Crystal; System; Theory; Remark; Result
the gas-phase reaction Mo(CO)5 + Si(OH)(OSiH3)3 → MoH(OSi(OSiH3)3)(CO)5; "second reactant: a molecular model of a lone silanol; surface modeled: silica"; r2SCAN-D4//ωB97X-D3(BJ); "not checked against measurements; the path may end in a higher isomer of the product"; reaction enthalpy at 298 K -11.9 kJ/mol
the gas-phase ligand exchange WOF4 + TiCl4 → WOClF3 + TiCl3F; -; ωB97M-V//ωB97X-D3(BJ); not checked against measurements; "reaction enthalpy at 298 K 0.1 kJ/mol; Gibbs energy of reaction at 100 °C and 1 bar -8.7 kJ/mol; Gibbs energy of reaction at 200 °C and 1 bar -11.1 kJ/mol; Gibbs energy of reaction at 300 °C and 1 bar -13.6 kJ/mol; Gibbs energy of reaction at 400 °C and 1 bar -16.1 kJ/mol"